DFT results

## hexagonal Laves phase Os2Y
r2SCAN meta-GGA results
lattice parameter a: 5.267 Å
c-axis length: 8.931 Å
density: 14.53 g/cm3
mean nearest-neighbour (NN) spacing: 2.768 Å
separation of the closest pair of atoms: 2.563 Å
lab value: a = 5.303, c = 8.786 Å (MgZn2 type)